At the r2SCAN+rVV10 level, the reaction W-O + H2S → W-SH + H-O of one molecule with one W-O bond in amorphous WO3 (at one 1.93 Å bond picked as typical, with the attacked W bonded to 6 O, and the leaving O to 2 W at an angle of 109° to the bond, with the molecule beside it, before it reacts) (remark: a learned potential made the glass; its cells are open ones, with large voids) shows a distance from the attacked W to the leaving O of 1.93 Å, a distance from the attacked W to the molecule's S of 4.58 Å, a distance from the molecule's S to the transferred H of 1.34 Å and a distance from the leaving O to the transferred H of 2.99 Å.